Simulation summary

Task: estimate the r2SCAN+rVV10 result for bis(ethylcyclopentadienyl)ruthenium adsorbed on a full inhibitor layer of (dimethylamino)trimethylsilane (bound by SiMe3(NMe2) + H* → SiC3H9* + C2H7N; 2.5 per nm²) on SiO2(101) (α-cristobalite, 4.9 single SiOH/nm²) (1.63 nm² supercell) (remark: not checked against measurements).
Answer: molecular ΔE_ads (negative for binding) -0.63 eV